Simulation summary

vacant O site in low-density amorphous InGaZnO4 (mass density 5.24 g/cm³), average over samples
functional: DFT-r2SCAN
remark: a learned potential made the glass; not checked against measurements
minimax barrier for long-range diffusion starting at the lowest-energy site, charge state +2: 1.60 eV

interstitial H in amorphous In-Ga oxide (In:Ga = 1:2), 180-atom sample no. 3
functional: DFT-r2SCAN
remark: a learned potential made the glass; the activation energy is too high, to judge by measurements
minimax barrier for long-range diffusion starting at the lowest-energy site, charge state +1: 1.11 eV

H interstitial in amorphous In-Zn-O (In:Zn = 1:1), 162-atom supercell, sample 4
functional: HISS
remark: a learned potential made the glass; the activation energy is too high, to judge by measurements; the highest saddle's energy is only estimated; corrected for the glass's own relaxation
minimax barrier for long-range diffusion starting at the lowest-energy site, charge state +1: 1.47 eV

interstitial hydrogen in amorphous indium gallium zinc oxide (In:Ga:Zn = 2:1:1), 171-atom supercell, sample 4
functional: HSE06 (relaxed in HSE06)
remark: a learned potential made the glass; the activation energy is too high, to judge by measurements
minimax barrier for long-range diffusion starting at the lowest-energy site, charge state +1: 1.16 eV

oxygen vacancy (V_O) in amorphous indium gallium zinc oxide with In:Ga:Zn = 5:1:3, 168-atom supercell, sample 5
functional: DFT-HSE06
remark: a learned potential made the glass; not checked against measurements
minimax barrier for long-range diffusion starting at the lowest-energy site, charge state +2: 1.32 eV

oxygen vacancy (V_O) in amorphous indium gallium zinc oxide with In:Ga:Zn = 2:3:1, 174-atom supercell, sample 4
functional: DFT-HSE06
remark: a learned potential made the glass; not checked against measurements; corrected for the glass's own relaxation
minimax barrier for long-range diffusion starting at the lowest-energy site, charge state +2: 1.25 eV

interstitial hydrogen in amorphous indium gallium zinc oxide (In:Ga:Zn = 4:1:1), 174-atom supercell, sample 5
functional: HSE06 (relaxed in HSE06)
remark: a learned potential made the glass; the activation energy is too high, to judge by measurements
minimax barrier for long-range diffusion starting at the lowest-energy site, charge state +1: 1.25 eV

oxygen vacancy (V_O) in amorphous indium gallium zinc oxide with In:Ga:Zn = 3:2:1, 174-atom supercell, sample 7
functional: DD-PBE0
remark: a learned potential made the glass; not checked against measurements
minimax barrier for long-range diffusion starting at the lowest-energy site, charge state +2: 1.19 eV

interstitial hydrogen in amorphous indium gallium zinc oxide (In:Ga:Zn = 1:4:1), 174-atom supercell, sample 6
functional: HSE06 (relaxed in HSE06)
remark: a learned potential made the glass; the activation energy is too high, to judge by measurements
minimax barrier for long-range diffusion starting at the lowest-energy site, charge state +1: 1.52 eV

oxygen vacancy in amorphous In–Zn–O (In:Zn = 1:2), average over samples
functional: DD-PBE0
remark: a learned potential made the glass; not checked against measurements
minimax barrier for long-range diffusion starting at the lowest-energy site, charge state +2: 1.24 eV

oxygen vacancy in amorphous In–Ga–O (In:Ga = 2:1), average over samples
functional: DD-PBE0
remark: a learned potential made the glass; not checked against measurements
minimax barrier for long-range diffusion starting at the lowest-energy site, charge state +2: 1.35 eV

H interstitial in amorphous In-Ga-O (In:Ga = 1:1), average over samples
functional: HSE06 (relaxed in HSE06)
remark: a learned potential made the glass; the activation energy is too high, to judge by measurements
minimax barrier for long-range diffusion starting at the lowest-energy site, charge state +1: 1.51 eV

H interstitial in amorphous In-Zn-O (In:Zn = 1:5), 150-atom supercell, sample 4
functional: DFT-HSE06
remark: a learned potential made the glass; the activation energy is too high, to judge by measurements
minimax barrier for long-range diffusion starting at the lowest-energy site, charge state +1: 1.12 eV

interstitial H in amorphous In-Ga-Zn oxide (In:Ga:Zn = 4:2:3), 168-atom sample no. 1
functional: DFT-r2SCAN
remark: a learned potential made the glass; the activation energy is too high, to judge by measurements
minimax barrier for long-range diffusion starting at the lowest-energy site, charge state +1: 1.50 eV

oxygen vacancy (V_O) in amorphous indium gallium zinc oxide with In:Ga:Zn = 5:1:6, average over samples
functional: HISS
remark: a learned potential made the glass; not checked against measurements
minimax barrier for long-range diffusion starting at the lowest-energy site, charge state +2: 1.37 eV

H interstitial in amorphous Ga-Zn-O (Ga:Zn = 5:1), 174-atom supercell, sample 2
functional: HSE06 (relaxed in HSE06)
remark: a learned potential made the glass; the activation energy is too high, to judge by measurements
minimax barrier for long-range diffusion starting at the lowest-energy site, charge state +1: 0.94 eV